Simulation summary

Crystal; Space group; Case; Method; Remark; Result
4H-silicon carbide; -; Ptᵢ defect, spin-polarized, total moment 0 μB at charge state 0 and 1 μB at charge state -1; r2SCAN meta-GGA; -; "ΔQ (0/-1) 2.81 amu^½ Å; largest atomic displacement between the 0 and -1 charge states 0.31 Å"
β-silicon nitride; -; Agᵢ defect, spin-polarized, total moment 0 μB at charge state -1 and 1 μB at charge state -2; HSE06 hybrid DFT; one charge is never the lowest (negative U); "ΔQ (-1/-2) 4.87 amu^½ Å; largest atomic displacement between the -1 and -2 charge states 0.59 Å"
monoclinic HfO2; P21/c; interstitial H next to interstitial N, net spin 0 μB at charge 0 and 1 μB at charge -1; HISS; one charge is never the lowest (negative U); "ΔQ (0/-1) 4.03 amu^½ Å; largest atomic displacement between the 0 and -1 charge states 0.48 Å"
α-quartz silica; P3₂21; P_{O} defect, total magnetic moment 1 μB for q = +2 and 2 μB for q = +1, metastable configuration at q = +2; HISS; "it has rearranged away from the named sites; the spin is unsure"; "ΔQ (+2/+1) 8.48 amu^½ Å; largest atomic displacement between the +2 and +1 charge states 0.65 Å"
monoclinic ZrO2; P21/c; Te on O's site, on the O site with 3 Zr neighbours at a mean 2.09 Å, net spin 1 μB at charge +3 and 0 μB at charge +2, in a metastable form at charge +3; r2SCAN meta-GGA; "it has rearranged away from the named sites; one charge is never the lowest (negative U)"; "ΔQ (+3/+2) 2.08 amu^½ Å; largest atomic displacement between the +3 and +2 charge states 0.16 Å"
diamond cubic silicon; -; Cdᵢ defect, total magnetic moment 1 μB for q = +1 and 0 μB for q = 0, metastable configuration at q = +1; HSE06 hybrid DFT; one charge is never the lowest (negative U); "ΔQ (+1/0) 14.63 amu^½ Å; largest atomic displacement between the +1 and 0 charge states 1.33 Å"
InGaZnO4; P2/m; Al on Ga's site next to a vacancy of O, with its cations ordered, on the O site with 1 Ga + 3 In neighbours at a mean 2.15 Å, net spin 0 μB at charge +2 and 1 μB at charge +1; r2SCAN meta-GGA; "one charge is never the lowest (negative U); the pair isn't bound at some charges; one charge would lose its carrier to a band"; "ΔQ (+2/+1) 3.35 amu^½ Å; largest atomic displacement between the +2 and +1 charge states 0.17 Å"
an O vacancy near the interface of amorphous SiO2 on amorphous InGaZnO4 (model 2); -; 2.3 Å into the amorphous InGaZnO4 from interface 1, at a site bonded to 1 Ga + 1 In + 1 Zn; HSE06 hybrid DFT; "one site in one model; one charge is only metastable; the glass itself may hold the carrier; the defect moves or rebonds away from this site; includes a wider rearrangement of the stack; not converged with the cell's size; an unsure charge correction; a lower structure may be missing; this method missed its lab check; includes rebonding"; ΔQ (+2/0) 49.4 amu^½ Å
wurtzite GaN; P63mc; Sc on Ga's site next to a vacancy of Ga, net spin 3 μB at charge 0 and 2 μB at charge -1; HSE06 hybrid DFT; the spin is unsure; "ΔQ (0/-1) 1.88 amu^½ Å; largest atomic displacement between the 0 and -1 charge states 0.13 Å"